Simulation summary

the reaction CH3CH(CH3)OH* → CH3C(CH3)OH* + H* on Mo(110) precovered with 8.0 Cl per nm², 1.12 nm² cell
functional: harmonic transition-state theory on optB88-vdW//rev-vdW-DF2
remark: the same calculation in rev-vdW-DF2 missed its lab check on clean surfaces' barriers; the layer rearranges into a higher form than its reference, and a lower one may exist; the barrier may be too low, as DFT didn't follow the whole path; may be too fast, as any rise to the separated fragments isn't counted
log10(k1/s⁻¹), forward step, T = 200 °C: -1.2
log10(k1/s⁻¹), forward step, T = 300 °C: 1.4
log10(k1/s⁻¹), forward step, T = 400 °C: 3.2
log10(sr) at 300 °C, with sr the reactive sticking coefficient without blocking by the layer: -11.5

wurtzite GaN (P63mc), In on Ga's site next to a vacancy of N, charge +2, spin 1/2, about Cs symmetry, nucleus: Ga with 4 N at 1.94 to 1.95 Å, 3.29 Å from the atom with the most spin, mean of 2 alike
functional: HSE06
remark: rough, as it's sensitive to the k-mesh; the isotropic part lacks core polarization
gallium-69 contact hyperfine constant: 16.9 MHz
⁶⁹Ga anisotropic hyperfine parameter b (A∥ = a + 2b): 1.70 MHz

TaC (Fm-3m), Pd migration by the vacancy mechanism, on C's site, paired with a vacancy of C
functional: RPBE on r²SCAN geometries
remark: not checked against measurements
binding energy of the solute–vacancy pair (positive values mean binding): 0.14 eV

cubic aluminum (Fm3̄m), Heᵢ, competing low-energy geometry, He–Al coordination number 4, d(He–nearest ideal Al site) = 1.72 Å
functional: PBEsol on rescaled r²SCAN geometries
remark: not checked against measurements
relative energy E_rel with respect to the site most favoured by r2SCAN (He with 6 neighbouring Al, no zero-point correction): 0.17 eV

amorphous Ta2O5 with 4.7 OH per nm², reaction O-H* + O-Zr(NMe2)3* → (O)2Zr(NMe2)2* + HNMe2 (later ligand exchange; following O-H* + Zr(NMe2)4 → O-Zr(NMe2)3* + HNMe2; the grafted Zr is bonded to two O and one OH of the surface), 1.27 nm² cell
functional: r²SCAN+rVV10
remark: one patch of a glass that a learned potential made; the proton has already passed before the step; the saddle may be that of another motion; the starting fragment isn't quite the equation's
Bader charge on the reacting Zr atom in the transition state: 2.50 e
Bader charge on the reacting N atom in the transition state: -1.05 e

hexagonal La2O3 (P-3m1), Hf on La's site next to a vacancy of O, charge 0, spin 1/2, on the O site with 4 La at a mean 2.39 Å, about Cs symmetry, nucleus: La with 7 O at 2.36 to 2.70 Å, 3.76 Å from the atom with the most spin
functional: HSE06
remark: this charge is never the stable one
local spin population from Voronoi analysis: 0.018 electrons
p contribution to the site's PAW-sphere spin magnetisation: 0.001 electrons
Nd↑ − Nd↓ in the atom's PAW sphere: 0.005 electrons
Nf↑ − Nf↓ in the atom's PAW sphere: 0.003 electrons

rhombohedral LaAlO3 (R-3c), N on O's site, net spin 1 μB at charge 0 and 0 μB at charge -1
functional: HSE06
remark: such values missed their lab check
PL FWHM (0 K, electron capture, initial charge 0): 0.52 eV
full width at half maximum of the emission band at 0 K for hole capture at charge -1: 0.48 eV

zinc- and zirconium-codoped wurtzite AlN, with 16.7% and 16.7% of cation sites occupied, respectively, (0001) film, in-plane biaxial strain +2%, a single quasi-random Al₃₂Zn₈Zr₈N₄₈ configuration, best (lowest) unconstrained path found for reversing P in 48 f.u.
functional: PBEsol
remark: not checked against measurements
energy barrier to polarisation reversal, ΔEb: 59.7 meV per formula unit

MgO (Fm-3m), Rh on Mg's site, in its lowest form at each charge
functional: DD-r²SCAN
remark: not checked against measurements
(-/0) charge transition level above the VBM: 5.44 eV
linear pressure coefficient of ε(0/-1) − E_VBM: 33 meV/GPa
pressure coefficient of the energy separation from the (0/-1) level up to the CBM: 32 meV/GPa

Mg-doped GaSb (F-43m, 6.25% of Ga sites substituted, 1.1×10²¹ cm⁻³), ordered doping with neutral centers, lattice parameters constrained to undoped r2SCAN+rVV10 values, excluding spin-orbit coupling
functional: TASK on r²SCAN geometries
remark: not checked against measurements
p/NA: 1

reaction AlH3(N(CH3)3)* → AlH2(N(CH3)3)* + H* on Al-terminated θ-CuAl2(001) precovered with 2.2 hfac per nm², 1.83 nm² cell, hfac: hexafluoroacetylacetonate
functional: optB88-vdW//rev-vdW-DF2
remark: the same calculation in rev-vdW-DF2 missed its lab check on clean surfaces' barriers; the surface itself rearranges; the layer rearranges into a lower form than its reference; the layer has a lower arrangement that the search missed; counts from the reactant's rearranged layer; the top may be too high, as its layer is in a higher form than the reactant's; the search may have missed a lower arrangement of the layer
intrinsic activation energy of the surface step, from the adsorbed reactant: 0.51 eV

reaction between surface-bound Ta(NH)I₃ and one hydrogen adatom to give Ta(NH)I₂ and HI, both adsorbed, on the N-terminated (101̄1) face of epsilon-phase TaN
functional: rev-vdW-DF2
remark: the barrier may be far too high, as the path may not begin at the reactant's lowest pose
TS Ta···I distance (bond cleavage): 4.53 Å
d(I–H) at the transition state for the incipient bond: 1.73 Å
ν‡ (magnitude of the imaginary frequency, fixed slab): 601 1/cm
net charge on the adsorbate at the saddle point (Bader partitioning): -0.41 e
ZPE correction to Ea,fwd: -0.08 eV

amorphous In-Ga-Zn oxide (In:Ga:Zn = 1:2:1), O atom (bonded to 1 In and 2 Ga; 3.03 Å from the defect) at interstitial H (charge -1; as H on metal; nearest metals Ga at 1.6 Å, Ga at 2.7 Å, Zn at 2.7 Å, Zn at 3.0 Å and Zn at 3.3 Å)
functional: r2SCAN
remark: such values missed their lab check; a learned potential made the glass; usually not the lowest form at this charge
C_Q(¹⁷O): 5.68 MHz
asymmetry parameter η of the electric field gradient tensor: 0.60

amorphous indium zinc oxide with an atomic In:Zn ratio of 1:3, Zn atom (bonded to 4 O; 2.47 Å from the defect) at interstitial H (charge +1; as a hydroxyl; nearest metals Zn at 2.4 Å, Zn at 2.4 Å, Zn at 2.5 Å, Zn at 2.5 Å and In at 3.0 Å)
functional: HSE06 on r²SCAN geometries
remark: such values missed their lab check; a learned potential made the glass; includes a lasting rearrangement of the glass
nuclear quadrupole coupling constant C_Q of ⁶⁷Zn: 33.4 MHz

non-crystalline In–Ga–Zn oxide with [In]:[Ga]:[Zn] = 1:4:1, Ga atom (bonded to 6 O; 3.67 Å from the defect) at interstitial H (charge -1; as a hydroxyl; nearest metals Ga at 2.4 Å, In at 2.7 Å, Ga at 3.0 Å, Ga at 3.3 Å and Ga at 3.4 Å)
functional: r2SCAN
remark: such values missed their lab check; a learned potential made the glass; metals trap two of the electrons, and in HSE06 such forms are almost never as stable as charge +1; includes a lasting rearrangement of the glass
⁷¹Ga QCC (C_Q): 17.7 MHz
asymmetry parameter η of the electric field gradient tensor: 0.67

hexagonal osmium (P6₃/mmc), decohesion between adjacent (101̄0) planes, cut across the 1.58 Å interlayer gap
functional: r2SCAN
remark: r2SCAN probably overstates the clean faces' magnetism
normal traction Tn at rigid opening δ = 0.15 Å: 30.5 GPa
normal traction Tn at rigid opening δ = 0.3 Å: 47.1 GPa
normal traction Tn at rigid opening δ = 0.45 Å: 54.2 GPa
normal traction Tn at rigid opening δ = 0.56 Å: 55.5 GPa
normal traction Tn at rigid opening δ = 0.6 Å: 55.3 GPa
normal traction Tn at rigid opening δ = 0.8 Å: 50.7 GPa

InGaZnO₄ in the amorphous state, In atom (bonded to 5 O; 3.45 Å from the defect) at an O vacancy with one H 2.1 Å away (charge -1; as H on metal; the missing O was bonded to 1 Ga and 2 Zn; the metals nearest to the vacant site are Zn at 1.4 Å, Ga at 1.6 Å, Zn at 2.8 Å, Zn at 3.4 Å and Zn at 3.6 Å)
functional: HSE06 on r²SCAN geometries
remark: such values missed their lab check, which had only other elements; a learned potential made the glass; metals trap two of the electrons, and in HSE06 such forms are almost never as stable as charge +1
¹¹⁵In C_Q: -214 MHz

monoclinic zirconia, Tc(Zr), charge 0, spin 3/2, about C1 symmetry, nucleus: Tc with 6 O at 1.94 to 2.16 Å, part of the defect and with the most spin
functional: DD-PBE0 on HSE06 geometries
remark: transition-metal guests' couplings missed their lab check; the orbital term is left out, and may be large
a_iso for technetium-99: -339 MHz
⁹⁹Tc dipolar hyperfine constant b (A∥ = a + 2b): 7.96 MHz

4H-silicon carbide (P6₃mc), Mg(Si), 4H polytype, charge -1, nearly C3v symmetry, local vibrational mode: the 3rd highest of 4, mostly of atoms other than the defect's Mg, in a phonon gap
functional: PBEsol at r²SCAN's lattice
remark: its lab check passed, but had no case like this
harmonic mode frequency ω (96-site supercell, Brillouin zone sampled at one point): 692 1/cm

bimolecular gas-phase exchange Rh(CH₂CHCH₂)(CO)₂ + In(CH₃)₃ → Rh(CH₃)(CO)₂ + In(CH₂CHCH₂)(CH₃)₂
functional: ωB97M-V//ωB97X-D3(BJ)
remark: not checked against measurements
molar reaction enthalpy ΔrH at T = 298 K: 158.0 kJ/mol
reaction Gibbs free energy (T = 100 °C, p = 1 bar): 147.9 kJ/mol
reaction Gibbs free energy (T = 200 °C, p = 1 bar): 145.5 kJ/mol
reaction Gibbs free energy (T = 300 °C, p = 1 bar): 143.2 kJ/mol
reaction Gibbs free energy (T = 400 °C, p = 1 bar): 140.9 kJ/mol

an intermediate of the gas-phase protolysis SiBr(NH2)3 + NH3 → Si(NH2)4 + HBr, singlet, whose only reacting bonds are the old H-N and the new Si-N
functional: ωB97X-D3(BJ)
Si–Br separation for the bond that undergoes scission in the reaction: 3.54 Å
Si–Br Mayer BO (bond cleaved in the reaction): 0.11
H–N separation for the bond that undergoes scission in the reaction: 1.09 Å
H–N Mayer BO (bond cleaved in the reaction): 0.77
d(Si–N) for the bond formed by the reaction: 1.85 Å
Mayer bond order for the silicon–nitrogen bond established in the course of the reaction: 0.81

HfO₂ (amorphous, 6.7 surface OH per nm²), C atom (in C4H10O3P; bonded to 2 H, C and P) of reacted BuPO3H2 (split into C4H10O3P (on Hf) and H (on O)), surface coverage 0.42 nm⁻²
functional: HSE06 ΔSCF on r²SCAN+rVV10 geometries
remark: not checked against measurements; one small patch, and a learned potential made the glass; other products may be lower
core-level C 1s binding-energy shift (relative to C bonded to 2 H, C and P in gaseous BuPO3H2): -1.38 eV

As_2O≡Ga• centre near the interface of Al₂O₃ on cation-terminated In₀.₅Ga₀.₅As(001), 0.5 Å into the In0.5Ga0.5As from interface 1, the upper cation-terminated (001) face of In0.5Ga0.5As against Al2O3, total charge 0, reaction: Ga• + HF → Ga-F + H
functional: RPBE
remark: one path at one site in one model; the released atom ends up bonded, not free; an end point may not be fully relaxed; the path dips below its start; the reactants have a lower arrangement; not checked against measurements
relative energy of the initial state (zero: separated neutral dangling bond and HF gas molecule): 0.00 eV

amorphous phosphosilicate with a 1:8 phosphorus-to-silicon atom ratio (represented by Si₃₂P₄O₇₄), reaction Si-O + H2S → Si-SH + H-O of one molecule with one Si-O bond, one bond chosen for product stability, 1.63 Å long, coordination 4 O at the attacked Si and 2 Si at the leaving O, angle at that O 137°
functional: rev-vdW-DF2 on r²SCAN+rVV10 geometries
remark: not checked against measurements; the glass is a bond-switching model
relative energy ΔE of the reactant complex (free gas + empty glass = 0): -0.42 eV

hydroxylated α-Al2O3(0001), with 15.3 bridging OH per nm², band of the Si-O stretch of O bonded to two Al and Si (one mode per cell) at the reacting site before the step O-H* + O-SiMe2(NMe2)* → (O)2SiMe2* + HNMe2 (earlier: SiMe2(NMe2)2 binds at O-H and loses NMe2 as HNMe2), 1.4 nm² cell
functional: PBEsol
remark: not checked against measurements
infrared intensity I⊥ (per cell, field perpendicular to the surface plane): 160 km/mol

IrSi (Pnma), MnP-type structure, axes b < a < c, in tension along [010], other stresses relaxed
functional: r2SCAN
remark: not checked against measurements; in r2SCAN an instability sets in before the peak
critical engineering strain εc at peak tensile stress: 26.1 %

clean Si(001)-2×1 whose outermost atomic layer is Ge, reaction Sb (second layer) + Ge (top layer) → Sb (top layer) + Ge (second layer) (direct exchange between the top two layers; the two bonded atoms swap places directly, with no adatom or vacancy to help), 2.36 nm² surface cell
functional: RPBE//r²SCAN+rVV10
remark: not checked against measurements; its electronic state is in doubt
activation barrier, largest rise from a minimum to a saddle: 0.97 eV
backward barrier, largest climb from a minimum to a saddle: 1.49 eV

F-covered Au(100) at a coverage of 17.8 F atoms/nm², starting from the clean surface, reaction 1/2 F2(g) → F(surface), 1.34 nm² surface cell
functional: RPBE//r²SCAN+rVV10
remark: r2SCAN+rVV10 missed its lab check; a rebuilt layer, which a real surface needn't reach
mean energy of reaction for building up this coverage from zero: -1.36 eV
average reaction energy from 11.9 per nm² to this coverage: -1.25 eV

amorphous SiO₂ with 4.1 F atoms/nm², F atom (bonded to Hf; one of 4 alike) of intact adsorbed HfF4, surface coverage 0.69 nm⁻²
functional: PBEsol ΔSCF on r²SCAN+rVV10 geometries
remark: not checked against measurements; one small patch, and a learned potential made the glass; the surface is metastable, as it has a lower form
F 1s binding energy shift relative to F bonded to Hf in gas-phase HfF₄: -1.71 eV

bixbyite indium oxide, Cr(In), charge +2, spin 1/2, on the In site with 6 O at a mean 2.19 Å, about C2 symmetry, nucleus: In with 6 O at 2.10 to 2.47 Å, 3.46 Å from the atom with the most spin, mean of 2 alike
functional: r²SCAN on HSE06 geometries
indium-115 quadrupole coupling constant eQV_zz/h: -102 MHz
local spin population from Voronoi analysis: 0.002 electrons

O vacancy near the amorphous La₂O₃/amorphous HfO₂ interface, z = 1.2 Å into a-HfO₂ (z = 0 at interface 2), bonding neighbors: 3 Hf, 1 La
functional: HISS
remark: one site in one model; a lower structure may be missing; the same calculation in HSE06 missed its lab check
effective Hubbard correlation energy U of the defect at charge +1: -0.24 eV

gas-phase reaction TaBr₂Cl₃ + HCl → TaBrCl₄ + HBr
functional: ωB97X-D3(BJ)
Ta–Br bond distance (reacting bond, first reactant): 2.42 Å
first-reactant Mayer bond order for the Ta–Br bond that undergoes reaction: 1.22
Ta partial charge in the first reactant (Hirshfeld scheme): 0.55 e
length of the reacting H–Cl bond in the second reactant: 1.28 Å
second-reactant Mayer bond order for the H–Cl bond that undergoes reaction: 0.99